{"compound": "Al3AsSb2", "space_group": "P3m1", "method": "DFT-PBE", "volume per atom [Å3/atom]": 28.0}
{"compound": "ordered Sn0.0625Ge0.0625Si0.875", "space_group": "P-42m", "method": "GFN1-xTB (tight binding)", "volume per atom [Å3/atom]": 22.6}
{"compound": "ordered ZnS0.6Te0.4", "space_group": "I4/mmm", "system": "on the lattice of Sn5S3Te2", "method": "DFT (LDA)", "remark": "doubtful: a control may not isolate what it is meant to, or may not be quite as described", "mean NN distance [Å]": 2.310, "average nearest-neighbor distance at the 6-coordinate Zn site [Å]": 2.859}
{"compound": "ordered Hg0.5Zn0.5S", "space_group": "P3m1", "method": "DFT-PBEsol", "a-axis lattice constant [Å]": 3.953, "c-axis lattice parameter [Å]": 13.14, "calculated density [g/cm³]": 6.162, "mean NN distance [Å]": 2.394, "shortest S–neighbor distance in the first coordination shell [Å]": 2.304, "first-shell S bond distance (max.) [Å]": 2.518}
{"compound": "titanium monosilicide (TiSi)", "space_group": "Cmmm", "system": "+4.5% biaxial strain in the (001) plane, other dimensions held", "method": "DFT-PBE", "mean NN distance [Å]": 2.690, "shortest Ti–neighbor distance in the first coordination shell [Å]": 2.690, "first-shell Ti bond distance (max.) [Å]": 2.916}
{"compound": "Ti5C2N3", "space_group": "R-3m", "method": "DFT-r2SCAN", "density of states within about 0.2 eV of the Fermi energy [states/eV per atom]": 0.312}
{"compound": "EuAl4", "space_group": "I4/mmm", "method": "SevenNet-l3i5 (machine-learned potential)", "lowest Γ-point phonon frequency excluding acoustic modes (imaginary reported as negative) [cm^-1]": 26.49}
{"compound": "ordered BaZr0.5Ti0.5O3", "space_group": "Fm-3m", "system": "at 2.5 GPa", "method": "DFT-r2SCAN", "remark": "doubtful", "directionally averaged hole effective mass (harmonic mean) [m_0]": 1.233}
{"compound": "NbMoCu6", "space_group": "P-6m2", "method": "DFT-r2SCAN", "a-axis lattice constant [Å]": 5.378, "c-axis lattice parameter [Å]": 4.143, "calculated density [g/cm³]": 9.122, "mean NN distance [Å]": 2.573, "shortest Nb–neighbor distance in the first coordination shell [Å]": 2.636, "first-shell Nb bond distance (max.) [Å]": 2.689}
{"compound": "ordered Sc0.5In0.5N", "space_group": "P-3m1", "method": "DFT-HSE06", "calculated E_g [eV]": 1.78}
{"compound": "TiSiC2", "space_group": "P3m1", "system": "+2% biaxial strain in the (0001) plane, other dimensions held", "method": "DFT-PBE", "remark": "without LO-TO splitting", "highest phonon wavenumber at q = 0 (without LO–TO splitting) [cm^-1]": 685}
{"compound": "Cs2SiS4", "space_group": "C2/m", "method": "PET-MAD-S 1.6 (machine-learned potential)", "ΔE_f [eV/atom]": -1.20}
{"compound": "rock-salt aluminum nitride", "measured": "a = 4.045 Å (rock-salt (B1), X-ray powder diffraction); AlN (2H, P63mc): density 3.26 g/cm³", "method": "DFT-PBEsol", "a-axis lattice constant [Å]": 4.045, "calculated density [g/cm³]": 4.114, "mean NN distance [Å]": 2.022, "shortest N–neighbor distance in the first coordination shell [Å]": 2.022, "first-shell N bond distance (max.) [Å]": 2.022}
{"compound": "TaCrC2", "space_group": "R-3m", "system": "spins ferromagnetic", "method": "DFT (LDA)", "magnetization M [μB/atom]": 0.28}
{"compound": "LiCaAs", "space_group": "P-62m", "method": "DFT-PBE", "ΔE_f [eV/atom]": -1.06}
{"compound": "MoCrO6", "system": "atomically thin sheet", "method": "DFT (LDA)", "remark": "doubtful", "E_vac − E_CBM [eV]": 7.20}